Computed values

Formula & Case & Theory & Remark & Result \\
\hline
β-phase Si$_3$N$_4$(0001) with mixed surface termination, 6.0 NH$_2$ plus 6.0 NH per nm² & etch step (*N)SiF3 + HF(g) + NH3(g) → *NH + NH3(g) + SiF4(g) (HF breaking the last Si-N back bond, with NH3 as the proton's relay; once the site has reacted with 2 HF; the site also has a dative bond), periodic surface cell, 1.50 nm² in area & r2SCAN+rVV10 & this method missed its lab check on barriers; the reference surface relaxed to a lower form & E(TS) − E(adsorbed state) 0.83 eV; energy of the transition state relative to the isolated reactants -0.53 eV; reverse activation energy from the adsorbed products 1.46 eV; overall activation barrier including product desorption (maximum energy increase from any state to a subsequent one) 1.41 eV \\
gas-phase silylation Rh(C2H4)2(acac) + Si2H6 → Rh(C2H4)2(SiH3) + SiH3OC(CH3)(CHC(CH3)(O)) & acac: acetylacetonate & transition-state theory with Eckart tunneling on r2SCAN-D4//ωB97X-D3(BJ) & not checked against measurements; a far lower saddle may exist; the pair may be trapped as a complex & log₁₀ of the second-order rate constant (cm³ molecule⁻¹ s⁻¹) in the infinite-pressure limit at 100 °C -22.4; log₁₀ of the second-order rate constant (cm³ molecule⁻¹ s⁻¹) in the infinite-pressure limit at 200 °C -20.8; log₁₀ of the second-order rate constant (cm³ molecule⁻¹ s⁻¹) in the infinite-pressure limit at 300 °C -19.8; log₁₀ of the second-order rate constant (cm³ molecule⁻¹ s⁻¹) in the infinite-pressure limit at 400 °C -19.0 \\
single Mn atom on freestanding monolayer 1H-TaS$_2$ with a V_Ta defect & - & rev-vdW-DF2 & not checked against measurements; the atom falls into the opening, which then holds it; a hop in from further out wasn't calculated; leaving the opening costs more & barrier to cross the sheet from its landing position 0.00 eV \\
bridged organosilica glass (SiCOH) with 25% CH$_2$ and 75% O bridges (simulated as Si$_{32}$C$_{16}$O$_{48}$H$_{32}$) & reaction Si-O + NH3 → Si-NH2 + H-O of one molecule with one Si-O bond, attack on Si bonded to 4 O, cleaving one 1.62 Å bond to O that bridges 2 Si at 131°, site chosen for low product energy & r2SCAN+rVV10 & not checked against measurements; the glass is a bond-switching model & insertion energy of the intact molecule from the gas phase to a site beside the bond in the empty glass -0.48 eV \\
lone Rh atom on unsupported monolayer 1H-MoS$_2$ with one S vacancy on the upper face, under 6% in-plane biaxial tension & binding site reached from above, in-plane periodic sheet, 80 atoms per cell excluding the adatom & HSE06+rVV10 on r2SCAN+rVV10 geometries & - & highest occupied level relative to vacuum on the atom side -6.03 eV; lowest unoccupied molecular orbital (LUMO) energy with respect to the vacuum on the atom's side of the sheet -5.23 eV \\
MeCp overlayer on Rh(111) & slab area 1.57 × 10⁻¹⁴ cm² per cell & RPBE//rev-vdW-DF2 & not checked against measurements; a forced packing, past saturation & ΔE$_f$ per adsorbate at 4.5 nm^-2 vs. CH$_4$(g) and H$_2$(g), mean 8.13 eV \\
the gas-phase reaction Zn(NEtMe)2 → ZnH(NEtMe) + MeN=CHMe & - & ωB97M-V//PBE0-D3(BJ) & not checked against measurements & reaction enthalpy at 298 K 77.6 kJ mol⁻¹; reaction Gibbs free energy at 298 K and 1 bar 27 kJ mol⁻¹; reaction Gibbs free energy at 500 K and 1 bar -12 kJ mol⁻¹; reaction Gibbs free energy at 700 K and 1 bar -50 kJ mol⁻¹ \\
[GeF$_3$(OH)$_3$]2− in water & octahedrally coordinated, singlet spin state & ωB97M-V/SMD//B3LYP-D4 with no outer waters & - & Ge partial atomic charge (IAO) 1.76 e; mean IAO ligand charge ⟨q(F)⟩ -0.68 e; average OH ligand charge (IAO) -0.57 e; maximum hydrogen IAO charge 0.379 e \\